Computed values

Task: estimate the PET-OMat-S (machine-learned potential) result for CdHg$_{2}$ZnTe$_{4}$ in P$\bar{4}$m2.
Answer: G$_{VRH}$ 15.57 GPa, E$_{VRH}$ 40.66 GPa, elastic stiffness constant C$_{11}$ 60.10 GPa, elastic stiffness constant C$_{12}$ 15.54 GPa, elastic stiffness constant C$_{13}$ 28.92 GPa and elastic stiffness constant C$_{33}$ 46.73 GPa

Task: estimate the MACE-MPA-0 (machine-learned potential) result for Ti3N in R-3c.
Answer: G$_{VRH}$ 64.99 GPa, E$_{VRH}$ 168.9 GPa, elastic stiffness constant C$_{11}$ 210.9 GPa, elastic stiffness constant C$_{12}$ 97.68 GPa, elastic stiffness constant C$_{13}$ 90.80 GPa and elastic stiffness constant C$_{33}$ 294.2 GPa

Task: estimate the rigid-ion Morse (force field) result for CaZn$_{4}$O$_{5}$ in I4/mmm.
Answer: G$_{VRH}$ 88.89 GPa, E$_{VRH}$ 223.1 GPa, elastic stiffness constant C$_{11}$ 258.5 GPa, elastic stiffness constant C$_{12}$ 92.05 GPa, elastic stiffness constant C$_{13}$ 88.86 GPa and elastic stiffness constant C$_{33}$ 311.8 GPa

Q: What does DFT (PBEsol) give for Pb4CdSnSe6 in P-3m1?
A: The G$_{VRH}$ is 25.64 GPa, the E$_{VRH}$ is 66.85 GPa, the elastic stiffness constant C$_{11}$ is 87.62 GPa, the elastic stiffness constant C$_{12}$ is 38.66 GPa, the elastic stiffness constant C$_{13}$ is 44.48 GPa and the elastic stiffness constant C$_{33}$ is 79.84 GPa.

Q: What does PET-OMat-S (machine-learned potential) give for CaYTeSe in R3m?
A: The G$_{VRH}$ is 30.03 GPa, the E$_{VRH}$ is 75.63 GPa, the elastic stiffness constant C$_{11}$ is 90.42 GPa, the elastic stiffness constant C$_{12}$ is 26.62 GPa, the elastic stiffness constant C$_{13}$ is 39.29 GPa and the elastic stiffness constant C$_{33}$ is 79.61 GPa.

Task: estimate the PET-OMat-S (machine-learned potential) result for Ta$_{6}$GaSb in Pm$\bar{3}$.
Answer: G$_{VRH}$ 48.03 GPa, E$_{VRH}$ 132.4 GPa, elastic stiffness constant C$_{11}$ 249.2 GPa, elastic stiffness constant C$_{12}$ 147.1 GPa, elastic stiffness constant C$_{44}$ 46.12 GPa and ν$_{H}$ 0.378

Q: What does MACE-MPA-0 (machine-learned potential) give for BaRuAs in P4/nmm?
A: The G$_{VRH}$ is 12.54 GPa, the E$_{VRH}$ is 32.82 GPa, the elastic stiffness constant C$_{11}$ is 91.48 GPa, the elastic stiffness constant C$_{12}$ is 23.05 GPa, the elastic stiffness constant C$_{13}$ is 9.33 GPa and the elastic stiffness constant C$_{33}$ is 31.03 GPa.

Task: estimate the DFT (LDA) result for zinc carbodiimide in R$\bar{3}$m.
Answer: G$_{VRH}$ 32.10 GPa, E$_{VRH}$ 89.58 GPa, elastic stiffness constant C$_{11}$ 184.7 GPa, elastic stiffness constant C$_{12}$ 77.38 GPa and elastic stiffness constant C$_{13}$ 103.0 GPa

Task: estimate the MACE-MPA-0 (machine-learned potential) result for distrontium diphosphate in C2/m.
Answer: G$_{VRH}$ 30.45 GPa, E$_{VRH}$ 81.01 GPa, ν$_{H}$ 0.330, longitudinal sound velocity v$_{l}$ (polycrystalline) 5.880 km s⁻¹, shear sound speed (polycrystalline) 2.962 km s⁻¹ and Debye temperature from elastic constants 399.3 K

Task: estimate the DFT (PBEsol) result for PbCdSn$_{2}$Te$_{4}$ in Pmmm.
Answer: G$_{VRH}$ 24.11 GPa, E$_{VRH}$ 62.00 GPa, maximum zone-centre phonon frequency ω$_{max}$ of the modelled cell 115.8 cm^-1, ν$_{H}$ 0.286, longitudinal sound velocity v$_{l}$ (polycrystalline) 3.330 km s⁻¹ and shear sound speed (polycrystalline) 1.824 km s⁻¹

Task: estimate the SevenNet-0 (machine-learned potential) result for Na$_{2}$PbOTe in P4/mmm.
Answer: G$_{VRH}$ 24.00 GPa, E$_{VRH}$ 61.62 GPa, elastic stiffness constant C$_{11}$ 72.34 GPa, elastic stiffness constant C$_{12}$ 35.75 GPa, elastic stiffness constant C$_{13}$ 26.95 GPa and elastic stiffness constant C$_{33}$ 106.6 GPa

Task: estimate the PET-MAD-S 1.6+D3(BJ) (machine-learned potential) result for HgI$_{2}$Br in P1.
Answer: G$_{VRH}$ 5.26 GPa, E$_{VRH}$ 13.51 GPa, maximum zone-centre phonon frequency ω$_{max}$ of the modelled cell 230.2 cm^-1 and ν$_{H}$ 0.285

Q: What does PET-OMAD-S (machine-learned potential) give for Cu2HgTiTe4 in I-42m?
A: The G$_{VRH}$ is 8.55 GPa, the E$_{VRH}$ is 24.33 GPa, the elastic stiffness constant C$_{11}$ is 59.29 GPa, the elastic stiffness constant C$_{12}$ is 48.54 GPa, the elastic stiffness constant C$_{13}$ is 49.85 GPa and the elastic stiffness constant C$_{33}$ is 64.94 GPa.

Task: estimate the GFN1-xTB (tight binding) result for Pd8Zn in I4/mmm.
Answer: G$_{VRH}$ 18.04 GPa, E$_{VRH}$ 51.56 GPa, elastic stiffness constant C$_{11}$ 150.1 GPa, elastic stiffness constant C$_{12}$ 99.12 GPa, elastic stiffness constant C$_{13}$ 114.5 GPa and elastic stiffness constant C$_{33}$ 133.1 GPa

Q: What does SevenNet-0 (machine-learned potential) give for Pb2CoZnO2Se2 in P3m1 (remark: not the ground state)?
A: The G$_{VRH}$ is 13.86 GPa, the E$_{VRH}$ is 37.82 GPa, the elastic stiffness constant C$_{11}$ is 60.91 GPa, the elastic stiffness constant C$_{12}$ is 32.17 GPa, the elastic stiffness constant C$_{13}$ is 41.72 GPa and the elastic stiffness constant C$_{33}$ is 69.86 GPa.

Task: estimate the SevenNet-0 (machine-learned potential) result for CrTaAs2 in P-3m1 (remark: doubtful: it relaxed to a cell whose proportions differ from the given one's by over 8%).
Answer: G$_{VRH}$ 35.40 GPa, E$_{VRH}$ 95.02 GPa, elastic stiffness constant C$_{11}$ 109.6 GPa, elastic stiffness constant C$_{12}$ 77.21 GPa, elastic stiffness constant C$_{13}$ 113.5 GPa and elastic stiffness constant C$_{33}$ 196.6 GPa

Q: What does DFT (PBEsol) give for Sr$_{2}$Ge$_{4}$Sb$_{3}$As in Cm?
A: The G$_{VRH}$ is 31.30 GPa, the E$_{VRH}$ is 77.15 GPa, the ν$_{H}$ is 0.232, the longitudinal sound velocity v$_{l}$ (polycrystalline) is 3.971 km s⁻¹, the shear sound speed (polycrystalline) is 2.345 km s⁻¹ and the Debye temperature from elastic constants is 259.7 K.

Q: What does PET-OMat-S+D3(BJ) (machine-learned potential) give for La$_{2}$Al$_{2}$SeS$_{3}$ in Cm?
A: The G$_{VRH}$ is 41.14 GPa, the E$_{VRH}$ is 102.7 GPa, the maximum zone-centre phonon frequency ω$_{max}$ of the modelled cell is 381.9 cm^-1, the ΔE$_{mix}$ vs. Pm LaAlSe$_{2}$ and Pm LaAlS$_{2}$ is 24.49 meV per atom, the ν$_{H}$ is 0.248 and the longitudinal sound velocity v$_{l}$ (polycrystalline) is 5.095 km s⁻¹.

Task: estimate the GFN1-xTB (tight binding) result for Al$_{6}$PAs$_{5}$ in C222.
Answer: G$_{VRH}$ 29.28 GPa, E$_{VRH}$ 76.77 GPa, ν$_{H}$ 0.311, Vickers hardness (empirical model) 4.421 GPa, longitudinal sound velocity v$_{l}$ (polycrystalline) 5.419 km s⁻¹ and shear sound speed (polycrystalline) 2.838 km s⁻¹

Task: estimate the GFN1-xTB (tight binding) result for SnGeSi$_{4}$ in I$\bar{4}$m2.
Answer: G$_{VRH}$ 32.62 GPa, E$_{VRH}$ 85.98 GPa, elastic stiffness constant C$_{11}$ 129.8 GPa, elastic stiffness constant C$_{12}$ 43.84 GPa, elastic stiffness constant C$_{13}$ 63.13 GPa and elastic stiffness constant C$_{33}$ 108.0 GPa

Task: estimate the DFT (PBEsol) result for disilver sulfide in P2$_{1}$2$_{1}$2$_{1}$.
Answer: G$_{VRH}$ 19.19 GPa, E$_{VRH}$ 53.89 GPa, ν$_{H}$ 0.404, longitudinal sound velocity v$_{l}$ (polycrystalline) 3.885 km s⁻¹, shear sound speed (polycrystalline) 1.559 km s⁻¹ and Debye temperature from elastic constants 203.0 K
Experimentally, Ag2S (α, monoclinic, P21/c) has a Debye temperature of 70 K.

Task: estimate the PET-OMat-S (machine-learned potential) result for ScZr3 in P4/mmm.
Answer: G$_{VRH}$ 24.65 GPa, E$_{VRH}$ 66.51 GPa, elastic stiffness constant C$_{11}$ 112.2 GPa, elastic stiffness constant C$_{12}$ 44.94 GPa, elastic stiffness constant C$_{13}$ 64.34 GPa and elastic stiffness constant C$_{33}$ 89.94 GPa

Q: What does PET-MAD-S 1.6 (machine-learned potential) give for Zn3HgS3Te in Pmm2?
A: The G$_{VRH}$ is 24.33 GPa, the E$_{VRH}$ is 64.66 GPa, the ν$_{H}$ is 0.329, the longitudinal sound velocity v$_{l}$ (polycrystalline) is 4.136 km s⁻¹, the shear sound speed (polycrystalline) is 2.090 km s⁻¹ and the Debye temperature from elastic constants is 244.9 K.

Task: estimate the PET-OMAD-S (machine-learned potential) result for antiperovskite Y$_{3}$TlC.
Answer: G$_{VRH}$ 63.61 GPa, E$_{VRH}$ 150.1 GPa, elastic stiffness constant C$_{11}$ 169.4 GPa, elastic stiffness constant C$_{12}$ 32.49 GPa, elastic stiffness constant C$_{44}$ 60.59 GPa and ν$_{H}$ 0.180